We ran HISS on the Fe–vacancy complex (FeGa–VN) in wurtzite GaN (spin state with total moment 5 μB for defect charge +1 and 4 μB for defect charge 0) (remark: such values missed their lab check) and found that its emission width at 0 K (electron capture at charge +1) is 0.40 eV and its emission width at 0 K (hole capture at charge 0) is 0.40 eV.
When Ni on La's site in hexagonal La2O3 (P-3m1) (net spin 4 μB at charge +1 and 3 μB at charge 0) is calculated with DD-r2SCAN (remark: the same atoms are lower as another defect; such values missed their lab check), the emission width at 0 K (electron capture at charge +1) is 0.48 eV.
When the W–H complex (W_Hf–H_i) in ordered Hf0.5Zr0.5O2 (Pc) (spin state with total moment 2 μB for defect charge +1 and 1 μB for defect charge 0, metastable form of the defect at charge 0) is calculated with HISS (remark: the host also self-traps holes; such values missed their lab check), the emission width at 0 K (hole capture at charge 0) is 0.53 eV.
When N on O's site next to a vacancy of O in bixbyite In2O3 (Ia-3) (net spin 1 μB at charge +2 and 0 μB at charge +1, in a metastable form at charge +1) is calculated with DD-r2SCAN (remark: one charge is never the lowest (negative U); such values missed their lab check), the emission width at 0 K (electron capture at charge +2) is 0.41 eV.
When Zr on Ga's site in zinc-blende GaP (F-43m) (net spin 1 μB at charge 0 and 2 μB at charge -1) is calculated with HISS (remark: such values missed their lab check), the emission width at 0 K (electron capture at charge 0) is 0.12 eV and the emission width at 0 K (hole capture at charge -1) is 0.12 eV.
We ran HSE06 on Ga on Al's site next to a vacancy of O in alpha-Al2O3 (R-3c) (net spin 0 μB at charge 0 and 1 μB at charge -1) (remark: such values missed their lab check) and found that its emission width at 0 K (hole capture at charge -1) is 0.68 eV.
When the Sn–H complex (Sn_Hf–H_i) in monoclinic HfO2 (spin state with total moment 1 μB for defect charge 0 and 0 μB for defect charge -1, metastable form of the defect at charge 0) is calculated with DD-r2SCAN (remark: one charge is never the lowest (negative U); it has rearranged away from the named sites; one vibration describes it poorly; the host also self-traps holes; such values missed their lab check), the emission width at 0 K (hole capture at charge -1) is 0.57 eV.
We ran HSE06 on a substitutional As impurity at the Zr site (AsZr) in monoclinic O2Zr (P21/c) (spin state with total moment 1 μB for defect charge 0 and 0 μB for defect charge -1) (remark: one charge is never the lowest (negative U); the host also self-traps holes; such values missed their lab check) and found that its emission width at 0 K (hole capture at charge -1) is 0.47 eV.
We ran HSE06 on the Be–vacancy complex (BeC–VC) in cubic diamond (C) (spin state with total moment 1 μB for defect charge +1 and 0 μB for defect charge 0) (remark: such values missed their lab check) and found that its emission width at 0 K (electron capture at charge +1) is 0.25 eV.
When the Bi–Cl complex (Bi_Si–Cl_i) in Si-I (spin state with total moment 1 μB for defect charge +1 and 0 μB for defect charge 0) is calculated with r2SCAN (remark: it has rearranged away from the named sites; one charge is never the lowest (negative U); the pair isn't bound at some charges; such values missed their lab check), the emission width at 0 K (electron capture at charge +1) is 0.06 eV and the emission width at 0 K (hole capture at charge 0) is 0.06 eV.
When the F–vacancy complex (FO–VZn) in wurtzite OZn (spin state with total moment 2 μB for defect charge +1 and 1 μB for defect charge 0) is calculated with DD-r2SCAN (remark: such values missed their lab check), the emission width at 0 K (electron capture at charge +1) is 0.44 eV.
We ran DD-r2SCAN on a substitutional Se impurity at the O site (SeO) in beta-Ga2O3 (C2/m) (O site surrounded by 3 Ga atoms averaging 1.91 Å away, m_tot(q = +1) = 1 μB, m_tot(q = 0) = 0 μB) (remark: one charge is never the lowest (negative U); the host also self-traps holes; such values missed their lab check) and found that its emission width at 0 K (hole capture at charge 0) is 0.46 eV.
We ran HISS on the Al–Al complex (AlSi–AlSi) in 4H-CSi (P63mc) (Si(h)–Si(h) pair, M = 1 μB (q = -1), M = 0 μB (q = -2)) (remark: the pair isn't bound at some charges; such values missed their lab check) and found that its emission width at 0 K (electron capture at charge -1) is 0.47 eV and its emission width at 0 K (hole capture at charge -2) is 0.36 eV.
When a substitutional Ag impurity at the Ga site (AgGa) in zinc-blende AsGa (F-43m) (spin state with total moment 1 μB for defect charge -1 and 0 μB for defect charge -2) is calculated with HSE06 (remark: such values missed their lab check), the emission width at 0 K (electron capture at charge -1) is 0.10 eV and the emission width at 0 K (hole capture at charge -2) is 0.09 eV.
We ran HISS on a substitutional N impurity at the O site (NO) in cubic O3Y2 (spin state with total moment 1 μB for defect charge +4 and 2 μB for defect charge +3, metastable form of the defect at charge +3) (remark: it has rearranged away from the named sites; one charge is never the lowest (negative U); a lower electronic state was found; such values missed their lab check) and found that its emission width at 0 K (electron capture at charge +4) is 0.50 eV.
We ran r2SCAN on a substitutional Ti impurity at the Cd site (TiCd) in zinc-blende CdTe (spin state with total moment 1 μB for defect charge +1 and 2 μB for defect charge 0) (remark: such values missed their lab check) and found that its emission width at 0 K (electron capture at charge +1) is 0.13 eV and its emission width at 0 K (hole capture at charge 0) is 0.13 eV.
When the O–vacancy complex (ON–VN) in beta-N4Si3 (on N bonded to 3 Si at 1.73 Å on average and N bonded to 3 Si at 1.74 Å on average, magnetization 1 μB per cell at charge +1 and 0 μB per cell at charge 0) is calculated with DD-r2SCAN (remark: one charge is never the lowest (negative U); such values missed their lab check), the emission width at 0 K (electron capture at charge +1) is 0.65 eV and the emission width at 0 K (hole capture at charge 0) is 0.60 eV.
We ran r2SCAN on a vacancy of Ge in rutile GeO2 (P42/mnm) (net spin 1 μB at charge -3 and 0 μB at charge -4) (remark: such values missed their lab check) and found that its emission width at 0 K (electron capture at charge -3) is 0.49 eV and its emission width at 0 K (hole capture at charge -4) is 0.46 eV.
We ran HISS on Tc on Al's site in wurtzite AlN (P63mc) (net spin 4 μB at charge 0 and 5 μB at charge -1, in a metastable form at charge 0) (remark: such values missed their lab check) and found that its emission width at 0 K (electron capture at charge 0) is 0.56 eV and its emission width at 0 K (hole capture at charge -1) is 0.54 eV.
We ran r2SCAN on a substitutional Fe impurity at the Ti site (FeTi) in anatase (O2Ti) (spin state with total moment 5 μB for defect charge -1 and 4 μB for defect charge -2) (remark: one charge would lose its carrier to a band; depends on the cell's size; the host also self-traps holes; such values missed their lab check) and found that its emission width at 0 K (hole capture at charge -2) is 0.40 eV.
We ran DD-r2SCAN on a substitutional Mg impurity at the Cu site (MgCu) in Cu2O (Pn-3m) (spin state with total moment 1 μB for defect charge 0 and 0 μB for defect charge -1, metastable form of the defect at charge -1) (remark: it has rearranged away from the named sites; such values missed their lab check) and found that its emission width at 0 K (hole capture at charge -1) is 0.13 eV.